Simulation summary

formula & symmetry & theory & lowest zone-centre optic mode frequency (negative when imaginary) [cm⁻¹] \\
\hline
ZrSO & Pnma, no. 62 & rVV10 & 69.24 \\